DFT results

Compound  Space group  Method  Modulus of rigidity (G) [GPa]  E-modulus [GPa]  Poisson ratio (ν)  Density ρ [g/cm³]  Bulk modulus B [GPa]  Universal elastic anisotropy index
Y8Pt3Se4S  R-3m, no. 166  r2SCAN  35.7  92.7  0.30  7.04  76.2  0.37